Calculations on an adatom of W on free-standing monolayer WSe2 (2H) under 2% biaxial tension with HSE06 (remark: the same atoms are lower as another defect; not checked against measurements) yield a binding energy of the free neutral atom to the sheet (positive if bound) of 1.66 eV.